According to rev-vdW-DF2, the C2H5 adsorbate on Ir(111) has a minimum adsorbate–surface C–Ir distance of 2.14 angstrom, a maximum C–H bond distance in the adsorbate of 1.11 angstrom and a carbon–carbon bond length in the adsorbate of 1.52 angstrom.